Calculated properties

When the (11-20) surface plane of moncheite (PtTe2) (8.1 Å thick film) is calculated with LDA, the DOS near EF (about ±0.2 eV) is 0.596 states/eV per atom.
When Al3GaP2As2 (Pm) is calculated with PBEsol, the calculated density is 3.487 g/cm³, the avg. NN distance rNN is 2.387 Å, the cell parameter a is 6.457 Å, the lattice parameter b is 3.929 Å, the cell length c is 6.803 Å and the β (conventional cell) is 90.04 °.
We ran MEAM (force field) on Si7C (P-43m) and found that its mixing energy relative to C and Si in the Fd-3m structure is 136.7 meV per atom.
We ran PBE on C(N) (next to 1 Al and 3 Ga) in Ga3AlN3P (P3m1) (1/12 substitution) (remark: doubtful) and found that its DOS near EF (about ±0.4 eV) is 0.046 states/eV per atom.
When the (11-20) surface plane of SrCaSTe (R3m) (11.0 Å thick film) is calculated with SevenNet-0 (machine-learned potential), the surface energy is 0.58 J m-2.
When a 2D sheet of H2Al2SO3 is calculated with r2SCAN (remark: doubtful), the ionization potential (IP) is 2.96 eV.
When InAlO3 (R-3c) is calculated with LAK (remark: doubtful: it includes the strain energy of another functional's geometry), the ΔHf is -2.56 eV atom⁻¹.
We ran r2SCAN on neutral Ga(P) (site 2 of 5) in Ga4Al2P5As (Pmm2) (relative to the pure elements, supercell of 48 atoms) (remark: doubtful: it includes the strain energy of another functional's geometry) and found that its formation enthalpy is 2.86 eV.